{"formula": "Ruddlesden-Popper Sr4Ti3O10 with 1 Sr replaced by Ba per 2 formula units", "case": "stress-free, space group Amm2, the ideal Ruddlesden-Popper cell's axes a ≤ b, single domain at 0 K and fixed strain", "xc": "r2SCAN+rVV10 with PBEsol's Born charges and ε∞", "remark": "this method missed its lab check", "dielectric constant along b between fields of ±1 MV/cm": 161, "b-axis polarization induced by an electric field of 1 MV/cm [μC/cm2]": 14.12, "stored energy density ∫E dP from 0 to 1 MV/cm along b [J/cm³]": 5.06}
{"formula": "thermal ALD of Rh on Rh(111) from Rh(MeCp)(chd), then O3, then H2", "case": "doses: 10 Pa for 2 s then 100 Pa for 10 s then 100 Pa for 10 s, with 5 s purges, chd: 1,3-cyclohexadiene", "xc": "a mean-field microkinetic model on optB88-vdW//rev-vdW-DF2 (worse than guessing on published processes)", "remark": "this model missed its lab check; the model has no sink for the precursor's carbon, so any that stays limits growth; no sign that the precursor is stable", "maximum ALD window temperature in a 50–400 °C scan [°C]": 400}
{"formula": "gaseous IrI(CO)2", "case": "name: dicarbonyliodoiridium", "xc": "G0W0@ωB97X-D3(BJ)//ωB97X-D3(BJ)", "remark": "not checked against measurements", "binding energy of occupied level 1, counted from the highest, with levels of like energy grouped [eV]": 9.2, "binding energy of occupied level 2, counted from the highest, with levels of like energy grouped [eV]": 9.3, "binding energy of occupied level 3, counted from the highest, with levels of like energy grouped [eV]": 10.2, "binding energy of occupied level 4, counted from the highest, with levels of like energy grouped [eV]": 10.3, "binding energy of occupied level 5, counted from the highest, with levels of like energy grouped [eV]": 10.4, "binding energy of occupied level 6, counted from the highest, with levels of like energy grouped [eV]": 11.2}
{"formula": "aqueous reaction in which NH3 breaks the Sn-O bond of the Sn(CH3)(OH)2-OSn(OH)2CH3 cluster (a model for a tin-oxo metal oxide resist)", "case": "1 M etchant, 3 more waters treated explicitly, bond from the metal to the incoming group forms first", "xc": "ωB97M-V/SMD//B3LYP-D4", "remark": "this method missed its lab check; includes the metal's uptake of water; the metal may hold too few waters; forms with a further bridge, which can be much lower, were left out", "Gibbs free energy of the reactant complex relative to the separated reactants at 25 °C [kJ/mol]": -13.8, "G_rel of the 1st TS (forming Sn–N bond, 25 °C, zero at separated reactants) [kJ/mol]": 4.4, "relative Gibbs energy ΔG of the intermediate (bond uncleaved, incoming non-water group bound to the metal, 25 °C, separated reactants as zero) [kJ/mol]": -32.5, "Gibbs free energy change ΔG on going from the separated reactants to the second TS (Sn–O scission) at 25 °C [kJ/mol]": -8.8, "free energy of the product complex with respect to the isolated reactants at 25 °C [kJ/mol]": -13.5}